Computed values

revPBE+D3 predicts that a 2D sheet of Bi<sub>2</sub>SeTe<sub>2</sub> in R-3m (thickness 1 layer) has a VBM depth below vacuum of 5.35 eV. DFT-PBEsol gives AgAu<sub>3</sub>Cs<sub>4</sub>O<sub>4</sub> in Fmm2 an average bond length from Ag to its 2 closest atoms of 2.050 Å. PBE0 gives a two-dimensional crystal of bismuth iridium niobium sulfide (BiIr₂NbS₈) (remark: doubtful) an electron affinity χ of 5.09 eV. DFT (LDA) predicts that Si5GeN8 in R-3m has a theoretical electronic band gap of 2.26 eV. DFT-PBE gives Al<sub>3</sub>As<sub>4</sub>In<sub>2</sub>Sb in R3m a cell length a of 4.254 Å, a c-axis lattice parameter of 52.02 Å, a density ρ of 4.474 g/cm3, an avg. NN distance r<sub>NN</sub> of 2.534 Å and a minimum nearest-neighbour distance of 2.470 Å. r²SCAN+rVV10 gives ordered In<sub>0.5</sub>Ga<sub>0.5</sub>Sb in P3m1 (remark: doubtful: it includes the strain energy of another functional's geometry) a formation energy from the elements of -0.16 eV atom⁻¹. PET-OMAD-S (machine-learned potential) predicts that GeMoSi in I4mm has a V/N of 14.0 Å³ per atom. DFT-PBE gives ordered W<sub>0.75</sub>Mo<sub>0.25</sub> in P2<sub>1</sub>/m a density of states within about 0.2 eV of the Fermi energy of 0.490 states/eV per atom.